Task: estimate the DFT (r2SCAN) result for La5Pt2O12 [C2/m].
Answer: unscreened plasma frequency 0.72 eV, Fermi velocity v_F (rms) 0.97 ×10⁵ m/s, ρλ 97.9 ×10⁻¹⁶ Ω m², smallest intraband plasma frequency 0.24 eV, ħω_p (max) 1.10 eV and product of bulk resistivity and mean free path (ρ_0λ) along the optimal axis 43.4 ×10⁻¹⁶ Ω m²